Compound  Symmetry  Case  Method  Electron effective mass m* [mₑ]
Pb₂SiSe₄  P2₁/c  biaxial ε∥ = +1.5%, (001) plane  DFT (PBEsol)  0.42